Computed values

1. t-HfO2 (001) slab in vacuum (P42/nmc, 6 cation layers), hkl in the 3.6 × 3.6 × 5.2 Å cell setting, 2 H2O/25 Å² adsorbed on each face: HSE06 on r²SCAN+rVV10 geometries (remark: not checked against measurements; the film left that phase as it relaxed, and what it became depends on the search; sensitive to the arrangement of H; the k-mesh can miss a band edge) ionization energy of the surface with the higher vacuum level 7.03 eV, IE (lower-E_vac face) 6.20 eV, higher-vacuum-level-side electron affinity 1.49 eV, χ (surface with lower E_vac) 0.66 eV, computed E_g (counting any surface states) 5.54 eV
2. individual copper atom adsorbed on Si(111) whose outermost atoms are each terminated by one chlorine atom: r²SCAN+rVV10 (remark: may depend on the cell and k-mesh) shortest distance to an Cl atom at the transition state of the lowest-barrier hop 2.25 Å, z_TS − z_top(clean) for the lowest-barrier hop -0.68 Å, magnitude of the Hirshfeld atomic spin population N↑ − N↓ of the adatom at the easiest hop's saddle point 0.00 μ_B
3. HCOOH* → HCOO* + H* on Mo(111): harmonic transition-state theory on r²SCAN+rVV10//rev-vdW-DF2 (remark: the same calculation in rev-vdW-DF2 missed its lab check on barriers) log10(k_f/s⁻¹) at 200 °C 8.8, log10(k_f/s⁻¹) at 300 °C 9.5, log10(k_f/s⁻¹) at 400 °C 9.9, common logarithm of the rate constant of the back reaction in s⁻¹ per site, at 300 °C and unit coverages -1.9, log10 of the reaction probability per incident gas molecule at 300 °C 0.0
4. GaN in #216, 1/2[110](001) slip, interlayer distance across the slip plane: 1.12 Å: r²SCAN (remark: not checked against measurements) unstable stacking fault energy γ_usf with relaxation only normal to the slip plane 5055 mJ/m², fractional slip displacement at the energy maximum, relaxed only along the plane normal 0.5, ideal shear strength (atoms relaxed only normal to the slip plane) 51.62 GPa
5. O vacancy capturing one H in amorphous In-Zn-O (In:Zn = 1:5): DD-PBE0 (remark: a learned potential made the glass; not checked against measurements; in r2SCAN it would probably ionise first at some sites) SD over sites of the lowest one-hop barrier from H on a metal to a hydroxyl, charge state +1 0.24 eV
6. Cl-terminated Si0.5Ge0.5(100)-(2×1) (one Cl per dimer atom), SiHCl3 adsorbed, 1.22 nm² supercell: rev-vdW-DF2//r²SCAN+rVV10 (remark: not checked against measurements; one random arrangement of the alloy) molecular adsorption energy (negative if bound) -0.25 eV
7. the reaction cyclo[CH2CHCHCHCHCH]* → C6H6* + H* on Ru(10-15): RPBE//rev-vdW-DF2 activation barrier relative to the adsorbed reactant 0.55 eV
8. amorphous-phase Hf2Si2O5N2, reaction Si-N + H2O → Si-OH + H-N of one molecule with one Si-N bond, a single 1.69 Å bond taken as typical, Si under attack has 2 Si–O and 2 Si–N bonds, leaving N bridges 3 Si with angles of 120° and 151° to the attacked bond: rev-vdW-DF2 on r²SCAN+rVV10 geometries (remark: not checked against measurements; a learned potential made the glass; other bonds change too; the search is unsure in glasses with a metal) pre-reactive complex energy relative to the separated reactants (free molecule and empty glass) -1.38 eV
9. NiSi(010) (clean surface, Pnma indexing, b = shortest axis), C atom (in CH3In; bonded to 3 H and In) of reacted InMe3 (split into CH3In (on Ni and Si) and 2 × CH3 (on Si)), coverage 0.89 × 10¹⁴ cm⁻²: PBEsol ΔSCF on r²SCAN+rVV10 geometries (remark: not checked against measurements; the thin slab distorts; the surface is metastable, as it has a lower form; other products may be lower) C 1s core-level shift (CLS) referenced to C with 3 H and one In as bonded neighbors in the free TMIn molecule, corrected by adding the work function of the adsorbate-free surface -1.03 eV
10. gas-phase reaction GeH2(OH2) → GeH2 + H2O: a collision-limit estimate on PBE0-D3(BJ) (remark: not checked against measurements) log10 of an upper bound on the high-pressure rate constant in s⁻¹ at 200 °C 10.0, log10 of an upper bound on the high-pressure rate constant in s⁻¹ at 300 °C 11.0, log10 of an upper bound on the high-pressure rate constant in s⁻¹ at 400 °C 11.7
11. Ir(111), with a quarter layer of O in fcc hollows (2×2), Ru atom (bonded to 4 O) of intact adsorbed RuO4, coverage 0.98 per nm²: RPBE ΔSCF on r²SCAN+rVV10 geometries (remark: not checked against measurements; a bond of the surface opens; less sure for a transition metal in a compound) E_B(Ru 3d5/2) + Φ(adsorbate-free surface) − E_B(Ru 3d5/2 of Ru bonded to 4 O in gas-phase RuO4) -7.15 eV
12. Hf2Si in #140, J ∥ [11-1] on (101), single crystal, Fuchs-Sondheimer-type diffuse surfaces with p = 0: r²SCAN + a Boltzmann size-effect model (remark: not checked against measurements; its bulk resistivity comes from a calculation that missed its lab check) square-wire resistivity at 295 K and 5 nm linewidth 92.2 μΩ·cm, square-wire resistivity at 295 K and 10 nm linewidth 60.5 μΩ·cm, square-wire resistivity at 295 K and 20 nm linewidth 44.2 μΩ·cm